Co substituting for Pt in PtAl5 [I4/mcm] (1 in 4) was studied in DFT (LDA) (remark: doubtful), where its density of states within about 0.4 eV of the Fermi level equals 0.283 states/eV per atom. A neutral missing platinum atom (v_Pt) in Fe2Co2PtNi3 [Pmm2, No. 25] (32-atom cell) was studied in r²SCAN+rVV10, where its density of states within about 0.4 eV of the Fermi level equals 0.642 states/eV per atom, its spin polarisation near the Fermi level equals -58.34 %, its net spin moment of the cell equals 48.47 μB and its largest spin moment on one atom equals 3.260 μB. A neutral W vacancy (next to 4 Mo, 4 Ni and 4 W) in W3Mo3Ni2 [P4mm] (32-atom cell) was studied in DFT-HSE06, where its density of states within about 0.4 eV of the Fermi level equals 0.677 states/eV per atom. Within DFT-r2SCAN, Y2CuO4 [I4/mmm, No. 139] is found to have a density of states within about 0.4 eV of the Fermi level of 0.107 states/eV per atom. Within r²SCAN+SOC, SrIrIn2Ga2 [Pmma, No. 51] is found to have a density of states within about 0.4 eV of the Fermi level of 0.273 states/eV per atom. A neutral missing sulfur atom (v_S) (site 2 of 3) in TaPt2S3Se3 [P3m1, No. 156] (36-atom cell) was studied in r²SCAN+rVV10, where its density of states within about 0.4 eV of the Fermi level equals 0.323 states/eV per atom. ScPtPdNi [Pmmm] was studied in DFT-r2SCAN, where its density of states within about 0.4 eV of the Fermi level equals 0.602 states/eV per atom, its spin polarisation near the Fermi level equals -53.13 % and its largest spin moment on one atom equals 0.542 μB. Within DFT-r2SCAN, a substitutional titanium dopant (Ti_Fe) in hcp iron [P63/mmc, No. 194] (1 in 36) (remark: doubtful) is found to have a density of states within about 0.4 eV of the Fermi level of 1.019 states/eV per atom, a spin polarisation near the Fermi level of -69.73 % and a largest spin moment on one atom of 2.644 μB.